Computed values

When the LaLa[Rh(CN)$_6$]2 framework is calculated with PBE-D4, the E$_b$(H$_2$) is 9.52 kJ/mol and the D$_i$ is 4.81 Å.